Formula  Symmetry  Case  Method  Remark  Result
MgPd7As2Te2  I4/mmm  neutral tellurium-on-palladium antisite (6-fold site), supercell size: 24 atoms, reference: pure elements  AM05  doubtful: it includes the strain energy of another functional's geometry  formation enthalpy 1.6 eV
orthorhombic magnesium silicon nitride  Pna2_1  iridium substitutional on magnesium, sublattice concentration 1/8  DFT-PBEsol  -  calculated ε(lowest unoccupied) − ε(highest occupied) 0.378 eV
hafnium telluride (Hf3Te2)  I4/mmm  iridium substitutional on hafnium (10-fold site), sublattice concentration 1/15  r²SCAN+rVV10  -  electronic DOS in a window of about ±0.4 eV centered on the Fermi energy 0.483 states/eV per atom
zirconium titanium platinum silicide (ZrTi4Pt3Si8)  Pm  palladium substitutional on platinum (site 2 of 3), sublattice concentration 1/6  r²SCAN+rVV10  -  substitutional energy 0.2 eV